When hexagonal AuHf6As2 (P-62m) is calculated with r²SCAN, the imaginary part of the dielectric constant due to interband transitions at 3 eV is 15 and the imaginary part of the dielectric constant due to interband transitions at 5 eV is 11. We ran r²SCAN on hexagonal Pb3Zr5Te (P63/mcm) and found that its imaginary part of the dielectric constant due to interband transitions at 0.5 eV is 67, its imaginary part of the dielectric constant due to interband transitions at 0.75 eV is 55, its imaginary part of the dielectric constant due to interband transitions at 1 eV is 34, its imaginary part of the dielectric constant due to interband transitions at 1.25 eV is 24, its imaginary part of the dielectric constant due to interband transitions at 1.5 eV is 21 and its imaginary part of the dielectric constant due to interband transitions at 2 eV is 15. When Hf4AuInC2 (P-6m2) is calculated with r²SCAN, the imaginary part of the dielectric constant due to interband transitions at 0.5 eV is 32, the imaginary part of the dielectric constant due to interband transitions at 0.75 eV is 33, the imaginary part of the dielectric constant due to interband transitions at 1 eV is 34, the imaginary part of the dielectric constant due to interband transitions at 1.25 eV is 20, the imaginary part of the dielectric constant due to interband transitions at 1.5 eV is 21 and the imaginary part of the dielectric constant due to interband transitions at 2 eV is 14. We ran r²SCAN on tetragonal CuMgBa (I4/mmm) and found that its imaginary part of the dielectric constant due to interband transitions at 0.5 eV is 76, its imaginary part of the dielectric constant due to interband transitions at 0.75 eV is 35, its imaginary part of the dielectric constant due to interband transitions at 1 eV is 27, its imaginary part of the dielectric constant due to interband transitions at 1.25 eV is 24, its imaginary part of the dielectric constant due to interband transitions at 1.5 eV is 16 and its imaginary part of the dielectric constant due to interband transitions at 2 eV is 7.1. We ran r²SCAN on rhombohedral GaZnCuSr (R3m) and found that its imaginary part of the dielectric constant due to interband transitions at 0.5 eV is 29, its imaginary part of the dielectric constant due to interband transitions at 0.75 eV is 34, its imaginary part of the dielectric constant due to interband transitions at 1 eV is 38, its imaginary part of the dielectric constant due to interband transitions at 1.25 eV is 17, its imaginary part of the dielectric constant due to interband transitions at 1.5 eV is 12 and its imaginary part of the dielectric constant due to interband transitions at 2 eV is 6.9. When trigonal AlGa4Zn7 (P-3m1) is calculated with r²SCAN, the imaginary part of the dielectric constant due to interband transitions at 3 eV is 9.6 and the imaginary part of the dielectric constant due to interband transitions at 5 eV is 1.4. When cubic Ir2Ta4N (Fd-3m) is calculated with r²SCAN, the imaginary part of the dielectric constant due to interband transitions at 3 eV is 13 and the imaginary part of the dielectric constant due to interband transitions at 5 eV is 14. When orthorhombic InIr5Ta4 (Pmmm) is calculated with r²SCAN, the imaginary part of the dielectric constant due to interband transitions at 3 eV is 22 and the imaginary part of the dielectric constant due to interband transitions at 5 eV is 13.